First-principles data

| formula | system | theory | remark | vibrational frequency in the harmonic approximation [1/cm] |
|---|---|---|---|---|
| a-SiO2 surface at a coverage of 4.1 OH/nm² | band of the O-H stretch of OH bonded to Hf and Si (one mode per cell) at the reacting site before the step O-H* + O-Hf(OMe)3* → (O)2Hf(OMe)2* + MeOH (earlier: Hf(OMe)4 monomer binds at O-H and loses OMe as MeOH), cell area 1.5 nm² | PBEsol | such values missed their lab check in r2SCAN+rVV10; one small patch, and a learned potential made the glass | 3662 |